DFT results

According to r2SCAN, Li3Nd3Mo2O12 [Ia-3d] (remark: 4f moments left out) has a potential vs. Li metal for removing the least tightly bound Li atom of 5.32 V, a partial atomic volume of the most easily extracted lithium atom of -3.4 Å³, an Eb of the most loosely bound Li atom of 5.32 eV and a M_tot(cell with one Li atom removed) − M_tot(pristine cell) of 1 Bohr magnetons.